Simulation summary

A surface Ti atom (bonded to 5 N, and to Co of the adsorbate; 0.1 Å below the adsorbate-free surface's top heavy atom) beside intact adsorbed CoCp(CO)2 on bare TiN(100) (coverage 0.86 per nm²) was studied in PBEsol ΔSCF on r²SCAN+rVV10 geometries (remark: its lab check passed, but had no case like this; partly dissociated, with a bond stretched by over 18%), where its Ti 2p3/2 CLS relative to the substrate component equals 0.13 eV. Within RPBE ΔSCF on r²SCAN+rVV10 geometries, a surface Ti atom (bonded to H and 8 Si, and to C and Al of the adsorbate; 0.1 Å above the adsorbate-free surface's top heavy atom) beside intact adsorbed AlMe2(OiPr) on clean (001) face of TiSi2 in the C54 structure (coverage 0.64 × 10¹⁴ cm⁻²) (remark: its lab check passed, but had no case like this; the thin slab distorts; the surface is metastable, as it has a lower form; a bond of the surface opens) is found to have a Ti 2p3/2 CLS relative to the substrate component of 0.62 eV.